- surface reaction MoNBr2(ads) → MoBr2(ads) + N(ads) on the Mo/N termination of β-Mo2N(001): optB88-vdW//rev-vdW-DF2 (remark: the same calculation in rev-vdW-DF2 missed its lab check; a lower path, on which other bonds change too, may exist; a much lower path may exist) forward activation barrier from the adsorbed reactant 1.26 eV
- the reaction SiBr(CH3)2* → SiBrCH3* + CH3* on W(110): RPBE//rev-vdW-DF2 forward activation barrier from the adsorbed reactant 0.48 eV
- reaction Ru(chd)(CO)3* → Ru(cyclo[CH2CHCHCHCHCH])(CO)3* + H* on Ru(10-15) precovered with 5.9 O per nm², 1.69 nm² cell, chd: 1,3-cyclohexadiene: optB88-vdW//rev-vdW-DF2 (remark: the same calculation in rev-vdW-DF2 missed its lab check on clean surfaces' barriers; a ligand is bound by another atom than usual; the layer rearranges into a higher form than its reference, and a lower one may exist; an adsorbed state may be short-lived; the search may have missed a lower arrangement of the layer) forward activation barrier from the adsorbed reactant 1.38 eV
- surface reaction NbI5* → NbI4* + I* over Si-terminated NbSi2(10-12) with a preadsorbed I density of 5.2 per nm², in-plane cell area 1.53 nm²: optB88-vdW//rev-vdW-DF2 (remark: the same calculation in rev-vdW-DF2 missed its lab check on clean surfaces' barriers; it may split as it lands; only an estimate, as no saddle converged) forward activation barrier from the adsorbed reactant 0.07 eV
- SiI2N(CH3)2* dissociating to N(CH3)2* + SiI2* on Si/Ti-terminated C54 TiSi2(131) in the a < b < c axis convention: optB88-vdW//rev-vdW-DF2 (remark: the same calculation in rev-vdW-DF2 missed its lab check; an adsorbate has partly split; further bonds break past the saddle) forward activation barrier from the adsorbed reactant 0.65 eV
- elementary reaction Ir(acac)3(ads) → Ir(acac)2(ads) + acac(ads) on the Ir(100) surface, acac: acetylacetonate: optB88-vdW//rev-vdW-DF2 (remark: the same calculation in rev-vdW-DF2 missed its lab check; DFT didn't follow the whole path) forward activation barrier from the adsorbed reactant 1.65 eV, Ea,app (from the gas-phase reactant) -1.49 eV
- splitting of surface-bound CH3C(O)2CHC(CH3)O into surface-bound acac and one O adatom on the (100) face of rhodium, acac: acetylacetonate: optB88-vdW//rev-vdW-DF2 (remark: the same calculation in rev-vdW-DF2 missed its lab check) forward activation barrier from the adsorbed reactant 0.23 eV
- SiH3F(ads) → SiH2F(ads) + H(ads) on HfSi(210) (Si termination, b < c < a setting): optB88-vdW//rev-vdW-DF2 (remark: the same calculation in rev-vdW-DF2 missed its lab check) forward activation barrier from the adsorbed reactant 0.29 eV, Ea,app (from the gas-phase reactant) -1.05 eV
- surface step Ni(CO)(ads) → Ni(ads) + CO(ads) on Ni2Al3(10-11) with Al termination: RPBE//rev-vdW-DF2 forward activation barrier from the adsorbed reactant 0.94 eV
- reaction Co(acac)2* → Co(CH3C(O)CHC(CH2)O)(acac)* + H* on Si-terminated CoSi2(111) precovered with 4.0 CH3 per nm², 1.49 nm² cell, acac: acetylacetonate: optB88-vdW//rev-vdW-DF2 (remark: the same calculation in rev-vdW-DF2 missed its lab check on clean surfaces' barriers; the surface itself rearranges) forward activation barrier from the adsorbed reactant 0.49 eV, Ea,app (from the gas-phase reactant) -1.03 eV
- decomposition of adsorbed Si(CH3)2(OC(CF3)(CHC(CF3)(O))) to adsorbed Si(CH3)(OC(CF3)(CHC(CF3)(O))) and adsorbed CH3 on Cu(111): optB88-vdW//rev-vdW-DF2 (remark: the same calculation in rev-vdW-DF2 missed its lab check) forward activation barrier from the adsorbed reactant 1.13 eV
- MoO2Br2* → MoOBr2* + O* step on Si-terminated t-MoSi2(112) at a CH3 precoverage of 6.5 nm⁻², in-plane cell area 1.24 nm²: rev-vdW-DF2 (remark: this method missed its lab check on clean surfaces' barriers; the surface itself rearranges; the layer rearranges into a higher form than its reference, and a lower one may exist; it may split as it lands; the layer has a lower arrangement that the search missed; the saddle has no imaginary mode on a rigid slab; may include a further rebuilding of the surface) forward activation barrier from the adsorbed reactant 0.36 eV
- dissociation of adsorbed SiH(CH3)3 into adsorbed Si(CH3)3 and H on N(CH3)2-precovered Mo(110) (4.5 N(CH3)2 per nm²), in-plane cell area 1.12 nm²: RPBE//rev-vdW-DF2 (remark: the layer rearranges into a higher form than its reference, and a lower one may exist; the reactant is unbound in this method, so this means little) forward activation barrier from the adsorbed reactant 2.76 eV
- reaction AlH3(N(CH3)3)* → AlH2(N(CH3)3)* + H* on Al/Rh-terminated RhAl(110) precovered with 3.0 CH2CHCH2 per nm², in-plane cell area 1.01 nm²: RPBE//rev-vdW-DF2 forward activation barrier from the adsorbed reactant 0.32 eV, Ea,app (from the gas-phase reactant) -0.68 eV, transition-state destabilization relative to the clean surface, both energies referenced to the gas (positive = less stable) 1.49 eV
- reaction Mo((CH3)3CN)2(N(CH3)2)2* → Mo((CH3)3CN)2(CH3NCH2)(N(CH3)2)* + H* on Si-terminated Mo5Si3(110): RPBE//rev-vdW-DF2 (remark: the reactant is unbound in this method, so this means little) forward activation barrier from the adsorbed reactant 2.36 eV
- reaction AlH(CH3)2* → Al(CH3)2* + H* on Al-terminated θ-CuAl2(001) precovered with 2.2 dmap per nm², 1.83 nm² cell, dmap: 1-dimethylamino-2-propoxide: optB88-vdW//rev-vdW-DF2 (remark: the same calculation in rev-vdW-DF2 missed its lab check on clean surfaces' barriers; the layer rearranges into a higher form than its reference, and a lower one may exist; the surface itself rearranges) forward activation barrier from the adsorbed reactant 0.57 eV